tetragonal Al₂LaInSi (space group #107) was studied in TASK, where its average DOS within approximately ±0.2 eV of the Fermi level equals 0.321 states/eV per atom.